{"compound": "Mg4Pt4ZnIn3", "space_group": "P-43m", "method": "r2SCAN+D3(BJ)-ATM", "remark": "doubtful", "ΔE_mix vs. F-43m MgPtIn and F-43m MgPtZn [meV per atom]": 14.24}